{"formula": "cubic F6VZr", "sg": "Fm-3m, cubic", "xc": "HSE06", "net magnetic moment μ [μB per atom]": 0.0}
{"formula": "Hf3Ta5Rh10Al2", "sg": "P4/mmm", "xc": "PBE", "calculated bandgap energy [eV]": 0.0}
{"formula": "trigonal Cu3KO2", "sg": "P-3m1, trigonal", "xc": "HSE06", "calculated direct band gap [eV]": 2.80}
{"formula": "tetragonal Ba2MnO6Sb", "sg": "I4/mmm, tetragonal", "xc": "HSE06", "calculated bandgap energy [eV]": 1.7}